DFT results

LAK on r2SCAN geometries gives an O atom (bonded to 1 In and 2 Ga; 3.79 Å from the defect) at interstitial H (charge -1; as H on metal; nearest metals Ga at 1.5 Å, Ga at 2.5 Å, Ga at 2.7 Å, In at 2.9 Å and In at 3.2 Å) in amorphous InGaZnO_x (In/Ga/Zn molar ratio 2/3/1) (remark: such values missed their lab check; a learned potential made the glass; usually not the lowest form at this charge) a quadrupole coupling C_Q of ¹⁷O of 5.88 MHz.